Computed values

Fe2Zr2Ta3 in #12 by HSE -> density of states within about 0.2 eV of the Fermi energy 0.561 states/eV per atom